Computed values

We ran WC on a neutral vacancy on the Au sublattice in AlAuNiZr (P6̄m2) (supercell size: 32 atoms) and found that its DOS within ~0.4 eV of EF is 0.555 states/eV per atom. We ran r2SCAN on In on the Ta site (7-fold site) in B₄Ta₃ (Immm) (dopant: In, 16.7%) and found that its DOS within ~0.4 eV of EF is 0.217 states/eV per atom. We ran r2SCAN on Mo on the W site in BaO₁₂W₄ (Im3̄m) (1 out of 8) and found that its DOS within ~0.4 eV of EF is 0.172 states/eV per atom. We ran HSE06 on Bi₂GaY₆ (P31m) and found that its DOS within ~0.4 eV of EF is 0.996 states/eV per atom.